First-principles data

We ran B2GP-PLYP-D3(BJ)//ωB97X-D3(BJ) on the gas-phase dissociative electron attachment e⁻ + GeMe3(SiMe3) → GeMe3 + SiMe3⁻ (remark: not checked against measurements) and found that its thermochemical reaction threshold ΔE(0 K) is 2.50 eV.
When the reaction Ir(Cp)* + O* → Ir(cyclo[CCHCHCHCH])* + OH* on Ir(211) is calculated with optB88-vdW//rev-vdW-DF2 (remark: this method puts whole depositions too far uphill), the ΔE_r (each adsorbed species calculated separately) is 0.19 eV.
We ran CCSD(T)//ωB97X-D3(BJ) on the gas-phase ion-pair formation e⁻ + ScCl2(SMe) → ScCl2⁺ + SMe⁻ + e⁻ (remark: not checked against measurements) and found that its thermochemical reaction threshold ΔE(0 K) is 9.13 eV.
When aqueous-phase Si–O bond scission by H₃PO₄ + H₃O⁺ in the SiO₂ model cluster Si(OSiH₃)₂(OH)-OSiH₃ (3 further explicit waters, etchant at 1 mol/L, its parts already together, associative path) is calculated with ωB97M-V/SMD//B3LYP-D4 (remark: this method missed its lab check; the change with temperature is unreliable), the activation free energy at 80 °C (largest rise from the reactants or any earlier minimum) is 83.3 kJ mol⁻¹, the decadic logarithm of the Eyring–Polanyi rate per bond in s⁻¹ at 80 °C with the pre-formed etchant complex at 1 mol dm⁻³ is 0.5, the activation free energy at 160 °C (largest rise from the reactants or any earlier minimum) is 101.8 kJ mol⁻¹ and the decadic logarithm of the Eyring–Polanyi rate per bond in s⁻¹ at 160 °C with the pre-formed etchant complex at 1 mol dm⁻³ is 0.7.
When the product complex of the gas-phase reaction Si(OCH3)3(CH2CH2CH3) + Si(OH)3(Si(OH)3) → Si(OCH3)2(Si(OH)3)(CH2CH2CH3) + Si(OH)3(OCH3) (singlet; second reactant: a molecular model of an oxygen vacancy, which is an Si-Si bond; surface modeled: silica) is calculated with r2SCAN-D4//ωB97X-D3(BJ) (remark: not checked against measurements), the 298 K enthalpy referenced to the isolated reactants is -75.1 kJ mol⁻¹.
We ran r2SCAN-D4//PBE0-D3(BJ) on the gas-phase reaction Sn(OEt)4 + NH3 → Sn(NH2)(OEt)3 + EtOH (remark: not checked against measurements) and found that its ΔH_rxn at 298 K is 28.6 kJ mol⁻¹.
When Ru on Ta's site in amorphous Ta50N32O18 (mean over sites) is calculated with RPBE on r2SCAN geometries (remark: not checked against measurements; a learned potential made the glass), the E_sub (vs. bulk Ru and bulk Ta) is 0.96 eV.
When a C atom (bonded to 3 H and N; C-N 1.47 Å; one of 6 alike) of intact adsorbed Ti(NMe2)4 on clean RuAl(110) slab (coverage 1.00 per nm²) is calculated with r2SCAN+rVV10, the shortest C–H bond is 1.08 Å, the longest C-H bond distance is 1.10 Å and the height relative to the topmost heavy atom of the surface before adsorption is 3.0 Å.
When the reaction Co* + 2 HCl(g) + TMEDA(g) → CoCl2(TMEDA)(g) + H2(g) (TMEDA = tetramethylethylenediamine) at the added Co atom (originally bonded to 3 Co) on Co(0001) carrying one adatom (1.31 nm² cell) is calculated with rev-vdW-DF2//r2SCAN+rVV10 (remark: not checked against measurements), the overall reaction energy per atom removed is -1.67 eV.
When Hf(OtBu)4 adsorbed on hydroxylated monoclinic HfO2(-111), with 2.3 terminal OH and 2.3 bridging OH per nm² (coverage 0.57 per nm², intact) is calculated with r2SCAN+rVV10, the net QTAIM charge of the adsorbate is 0.04 e and the vacuum level shift upon adsorption is -0.67 eV.
We ran r2SCAN+rVV10 on SiMe3(NMe2) adsorbed on bare Cu(100) (coverage 0.99 per nm², intact) and found that its shortest bond from adsorbate N to surface Cu is 2.27 Å, its largest change in d(Si–N) from the free to the adsorbed molecule is 0.069 Å and its largest change in d(C–N) from the free to the adsorbed molecule is 0.027 Å.
We ran r2SCAN+rVV10 on r2SCAN geometries on an additional Ca atom dissolved in a-SiC:H (42% H) (mean over cells' lowest sites) (remark: not checked against measurements; the glass is a bond-switching model; a charge between them is left out, as it didn't stay on the guest) and found that its (+2/0) thermodynamic transition level above the valence band edge is 0.99 eV.